Within r2SCAN meta-GGA, Al2Zr2Zn [I4/mmm] is found to have a calculated band gap of 0.0 eV.

Within DFT (PBEsol), NaAgPbSnCl6 [R3] is found to have a heat of formation of -1.1 eV per atom.

CsRb3S2 [P-4m2] was studied in rSCAN, where its calculated band gap equals 2.2 eV.

Within r2SCAN meta-GGA, YSc2In2N5 [Cm] is found to have a minimum first-shell distance around Sc of 2.237 Å and a distance from Sc to its farthest first-shell neighbor of 2.359 Å.

AsOF [P-1] was studied in HSE06+D3 (remark: without LO-TO splitting), where its highest optical phonon frequency at Γ equals 726 cm^-1.

Nb4GePN2 [P-6m2] was studied in DFT (PBEsol), where its DOS near E_F (about ±0.2 eV) equals 0.477 states/eV per atom, its shear modulus (VRH average) equals 100.7 GPa, its VRH Young's modulus equals 262.9 GPa, its single-crystal elastic constant C11 equals 313.6 GPa, its single-crystal elastic constant C12 equals 158.4 GPa and its single-crystal elastic constant C13 equals 187.0 GPa.

Within DFT (PBEsol), Ti4Pt4Pb3Si [Pmm2] is found to have a lowest zone-center optical phonon frequency (negative if imaginary) of 61.03 cm^-1.

Within r2SCAN meta-GGA, Ba2FeAg [R3m] is found to have a DOS near E_F (about ±0.4 eV) of 0.890 states/eV per atom and a largest atomic spin magnetic moment of 3.193 μB.

Sc2SnSe3S [Cm] was studied in r2SCAN meta-GGA, where its mean atomic volume equals 26 Å3/atom.

BaPdO3 [P63/mmc] was studied in GW (G₀W₀@r2SCAN), where its calculated band gap equals 3.0 eV.

Within MACE-MPA-0 (machine-learned potential), NbIrPb [F-43m] (remark: without LO-TO splitting) is found to have a highest optical phonon frequency at Γ of 154 cm^-1.

Within HSE06 hybrid DFT, Ru2CuAl [Fm-3m] is found to have a heat of formation of -0.1 eV per atom.

Within DFT (PBEsol), RuRh4Al5 [P4/mmm] (on the lattice of RuCo4Al5) is found to have a DOS near E_F (about ±0.2 eV) of 0.203 states/eV per atom.

Within PBE0, LiCaBi [P63mc] is found to have a calculated band gap of 2.0 eV.

KAuSe2 [P4/mbm] ((100) plane strained biaxially by -3%) was studied in optB88-vdW, where its lowest zone-center optical phonon frequency (negative if imaginary) equals 28.13 cm^-1.

TiAg [Pmma] ((010) plane strained biaxially by -1.2%) was studied in r2SCAN meta-GGA, where its cell parameter a equals 4.603 Å, its cell length b equals 2.949 Å, its cell length c equals 5.010 Å, its calculated density equals 7.607 g cm⁻³, its average nearest-neighbor distance equals 2.848 Å and its minimum first-shell distance around Ag equals 2.843 Å.

NaYAs2O7 [C2] (-2% uniaxial strain along [100]) was studied in r2SCAN meta-GGA (remark: without LO-TO splitting), where its highest optical phonon frequency at Γ equals 917 cm^-1.

Within r2SCAN+D4, SrMgO2 [P3121] is found to have a low-frequency dielectric constant of 11.

Within r2SCAN+rVV10, LaIrGe [P4/nmm] is found to have a DOS near E_F (about ±0.2 eV) of 0.676 states/eV per atom.

W3Mn [Fm-3m] was studied in revTPSS, where its net magnetization equals 0.3 μ_B/atom.

Within DFT (PBEsol), Ta6CN2 [P312] is found to have a mean atomic volume of 13 Å3/atom.

Within WC, InGaAl2Sb4 [Cm] is found to have a mean atomic volume of 31 Å3/atom.

CuAlCl4 (cuprous aluminum tetrachloride) [I-4] was studied in HSE06 hybrid DFT, where its calculated density equals 2.346 g cm⁻³, its average nearest-neighbor distance equals 2.185 Å, its cell length c equals 9.990 Å and its average of the 4 shortest interatomic distances from the Cu site equals 2.360 Å.

Within DFT-LDA, V3PdN [Pm-3m] is found to have a DOS near E_F (about ±0.2 eV) of 0.931 states/eV per atom, a shear modulus (VRH average) of 121.8 GPa, a VRH Young's modulus of 317.1 GPa, a single-crystal elastic constant C11 of 465.9 GPa, a single-crystal elastic constant C12 of 166.8 GPa and a single-crystal elastic constant C44 of 106.2 GPa.